Calculated properties

| formula | space group | theory | result |
|---|---|---|---|
| Hf6W3Pd2Au | Cmmm | r2SCAN | theoretical density 15.30 g/cm3; average distance from each atom to its closest neighbor 2.849 angstrom; lattice parameter a 4.715 angstrom; b 14.14 angstrom; c-axis lattice parameter 6.614 angstrom; mean nearest-neighbour (NN) distance of palladium for a coordination number of 8 2.914 angstrom |
| cubic Au4Ca4Bi3Sb | P-43m, no. 215 | r2SCAN | theoretical density 8.690 g/cm3; average distance from each atom to its closest neighbor 2.956 angstrom; lattice parameter a 6.870 angstrom; mean nearest-neighbour (NN) distance of bismuth for a coordination number of 4 2.995 angstrom; mean nearest-neighbour (NN) distance of antimony for a coordination number of 4 2.917 angstrom |